Relaxed structures from a DFT study of these cases:
- a Ga dangling bond (backed by three N) with Mg in place of the Ga near the interface of Al2SiO5 on GaN(0001)
- a Ga dangling bond (backed by three N) near the interface of Al2SiO5 on GaN(0001)

They can include metastable forms and reference structures, such as a clean host or a free molecule. Learned potentials proposed many of the starting structures, and made any amorphous part.

A periodic cell (Al30Ga74H3MgN75O76Si15), relaxed in HSE06:
274
Lattice="11.4785 0 0 -0.4415 11.47 0 0.5053 -0.5656 23.5528" pbc="T T T"
N 3.577 0.927 0.043
N 0.457 1.666 0.071
N 2.685 3.968 0.101
N 8.064 5.555 0.093
N 10.273 7.85 0.079
N 7.228 8.601 0.073
N 0.986 10.14 0.055
N 9.371 10.872 0.09
Ga 8.451 0.728 0.504
Ga 5.377 1.492 0.501
Ga 3.628 7.537 0.548
Ga 7.564 3.733 0.555
Ga 4.499 4.516 0.592
Ga 1.411 5.305 0.644
Ga 9.862 6.012 0.632
Ga 6.683 6.822 0.647
Ga 5.84 9.835 0.577
Ga 2.807 10.559 0.606
Ga 2.233 2.196 0.701
Ga 10.674 3.008 0.654
Ga 0.577 8.335 0.67
Ga 8.929 9.085 0.743
Ga -0.343 11.383 0.731
N 8.462 0.693 2.487
N 5.389 1.448 2.482
N 7.59 3.747 2.523
N 3.606 7.567 2.544
N 5.839 9.885 2.54
N 2.282 2.198 2.623
N 10.679 2.988 2.6
N 4.501 4.504 2.561
N 1.417 5.303 2.594
N 9.815 6.049 2.586
N 6.713 6.815 2.6
N 0.55 8.338 2.602
N 2.747 10.621 2.566
N -0.357 11.383 2.647
N 8.937 9.105 2.655
Ga 6.706 0.192 3.178
Ga 3.636 0.93 3.201
Ga 8.9 2.473 3.181
Ga 5.824 3.233 3.166
Ga 2.741 4.004 3.201
Ga 11.131 4.776 3.227
Ga 8.037 5.532 3.198
Ga 4.935 6.294 3.184
Ga 1.873 7.071 3.247
Ga 7.148 8.599 3.224
Ga 4.071 9.345 3.188
Ga 9.339 10.902 3.241
Ga 0.517 1.707 3.256
Ga 10.263 7.824 3.253
Ga 0.993 10.119 3.251
N 6.71 0.189 5.138
N 8.913 2.473 5.135
N 5.825 3.239 5.124
N 4.938 6.3 5.141
N 4.064 9.36 5.15
N 3.622 0.939 5.157
N 0.527 1.705 5.199
N 2.733 3.999 5.157
N 11.13 4.774 5.172
N 8.041 5.537 5.157
N 1.855 7.076 5.193
N 10.254 7.843 5.198
N 7.151 8.604 5.175
N 0.976 10.126 5.198
N 9.352 10.896 5.187
Ga 11.563 -0.08 5.837
Ga 8.472 0.701 5.8
Ga 5.383 1.464 5.779
Ga 2.302 2.218 5.809
Ga 10.676 2.989 5.79
Ga 7.587 3.748 5.77
Ga 4.502 4.518 5.773
Ga 1.422 5.281 5.8
Ga 9.809 6.055 5.803
Ga 6.699 6.813 5.784
Ga 3.633 7.577 5.802
Ga 8.914 9.108 5.835
Ga 5.821 9.874 5.802
Ga 2.746 10.627 5.823
Ga 0.537 8.35 5.854
N 8.482 0.707 7.744
N 5.37 1.475 7.724
N 10.686 2.993 7.737
N 7.588 3.75 7.721
N 4.493 4.521 7.724
N 1.426 5.284 7.745
N 6.694 6.814 7.732
N 3.634 7.574 7.744
N 11.558 -0.08 7.796
N 2.297 2.216 7.775
N 9.823 6.066 7.751
N 0.542 8.365 7.812
N 8.915 9.109 7.797
N 5.812 9.88 7.754
N 2.734 10.627 7.785
Ga 6.703 0.209 8.343
Ga 8.04 5.548 8.315
Ga 3.63 0.935 8.405
Ga 0.516 1.714 8.387
Ga 8.924 2.494 8.37
Ga 5.811 3.258 8.361
Ga 2.744 4.014 8.387
Ga 11.141 4.773 8.361
Ga 4.933 6.29 8.4
Ga 1.88 7.067 8.39
Ga 7.132 8.593 8.413
Ga 4.052 9.338 8.429
Ga 9.338 10.899 8.447
Ga 10.253 7.847 8.453
Ga 0.976 10.151 8.474
N 8.063 5.561 10.239
N 6.697 0.242 10.264
N 0.511 1.723 10.348
N 8.937 2.535 10.327
N 5.803 3.273 10.309
N 11.162 4.76 10.309
N 1.901 7.054 10.317
N 7.059 8.568 10.347
N 3.63 0.931 10.374
N 2.732 4.012 10.355
N 4.921 6.251 10.355
N 10.306 7.818 10.424
N 4.028 9.311 10.38
N 9.315 10.968 10.4
N 0.961 10.183 10.483
Ga 7.582 3.813 10.849
Ga 8.43 0.76 10.929
Ga 5.393 1.475 10.935
Ga 2.285 2.22 10.883
Ga 1.426 5.307 10.943
Ga 9.826 6.037 10.861
Ga 6.693 6.78 10.88
Ga 0.596 8.324 10.947
Ga 5.801 9.899 10.887
Ga 11.484 -0.027 11.018
Ga 10.695 3.015 10.968
Ga 4.483 4.509 11.035
Mg 8.864 9.111 11.019
Ga 3.636 7.524 11.107
Ga 2.787 10.611 11.098
O 5.905 10.389 12.604
O 2.232 2.09 12.749
O 7.569 3.819 12.702
O 9.793 5.655 12.709
O 6.876 6.402 12.668
O 1.094 8.194 12.741
O 8.332 1.078 12.811
O 5.448 1.822 12.802
O 1.185 5.461 12.846
O 11.098 0.38 12.886
O 11.107 3.156 12.881
O 4.15 4.158 12.909
O 3.601 7.044 12.885
O 3.239 10.512 12.874
Al 7.109 2.252 13.409
Al 0.613 1.777 13.515
Al 11.153 4.828 13.479
Al 8.197 5.398 13.496
Al 3.859 2.247 13.593
O 8.185 9.978 13.729
Al 9.509 0.167 13.815
Al 2.161 6.663 13.758
Si 6.476 10.054 14.023
Si 0.574 8.806 14.142
O 10.479 8.851 14.217
Al 6.373 7.025 14.261
Si 4.278 4.772 14.433
Si 2.852 10.822 14.382
O 1.333 10.181 14.486
O 8.153 7.041 14.594
O 5.975 8.636 14.567
O 3.442 0.922 14.677
O 5.566 5.598 14.827
Al 8.867 8.625 14.785
O 8.728 4.493 14.902
O 1.123 7.516 15.047
O 7.158 2.387 15.08
O 4.121 3.254 15.122
O 2.949 5.502 15.092
O 6.624 -0.338 15.158
O 0.763 1.7 15.189
O 11.189 5.233 15.254
O 9.682 0.696 15.41
O 3.6 10.3 15.809
Si 9.771 4.747 16.025
O 8.64 9.36 16.285
Al 0.111 6.744 16.423
Al 1.145 0.904 16.607
Si 6.736 2.424 16.576
Al 5.245 11.052 16.613
Al 3.755 2.353 16.7
O 5.386 1.476 16.805
O 10.093 3.357 16.847
O 0.837 10.648 16.902
Al 9.52 1.304 16.965
O 1.706 3.527 16.974
Al 2.753 5.005 16.953
O 9.726 6.101 16.962
O 6.607 3.864 17.232
O 2.771 1.011 17.319
O 11.182 8.216 17.276
O 1.471 6.192 17.413
Al 2.708 10.649 17.375
O 7.831 1.609 17.54
Al 11.673 3.255 17.721
O 4.005 3.847 17.716
O 3.902 6.586 17.694
O 6.721 6.752 17.741
Si 8.193 9.705 17.749
O 6.578 10.111 17.738
O 11.317 1.394 17.879
Si 0.432 9.444 17.928
O 9.411 -0.293 18.186
Al 8.442 6.706 18.212
O 2.054 9.046 18.155
O 4.269 10.78 18.178
Al 2.435 7.316 18.444
Si 5.327 6.873 18.522
Al 5.546 4.057 18.595
O 8.521 8.432 18.689
Al 10.774 0.135 19.242
O 11.293 4.111 19.175
Al 5.485 10.036 19.199
O 11.265 10.178 19.18
O 8.822 5.312 19.283
O 4.995 8.289 19.254
Al 7.539 1.721 19.4
O 9.148 2.554 19.508
O 5.371 5.562 19.55
O 6.183 2.793 19.643
Si 9.75 4.097 19.692
O 7.124 0.055 19.959
O 2.069 6.962 20.048
O 10.683 0.894 20.891
O 5.353 10.011 21.064
O 1.732 -0.372 21.316
O 1.405 2.574 21.332
O 10.12 3.826 21.315
O 2.315 4.73 21.325
O 9.384 7.305 21.316
O 8.029 9.821 21.347
O 7.64 1.955 21.358
O 4.595 2.618 21.426
O 6.347 7.483 21.363
O 2.917 9.04 21.381
Al 9.423 2.143 21.526
Si 6.226 2.924 21.526
O 6.678 4.467 21.506
Al 5.654 5.866 21.521
O 0.295 6.04 21.49
Si 2.401 6.361 21.501
O 4.04 6.68 21.509
O 0.223 8.653 21.472
Si 6.756 10.783 21.477
Al 0.455 4.24 21.605
Al 4.599 8.437 21.553
Al 7.919 8.117 21.74
Al 0.82 0.993 21.769
Al 3.038 3.211 21.811
Si 1.511 9.594 21.834
Si 10.868 7.322 21.878
H 4.028 0.363 22.577
H 8.533 5.004 22.628
H 9.883 10.223 22.627
N 7.173 -0.35 23.251
N 9.458 1.933 23.429
N 6.304 2.69 23.428
N 2.307 6.529 23.381
N 11.682 4.179 23.537
N 5.464 5.717 23.542
N 4.622 8.743 23.509
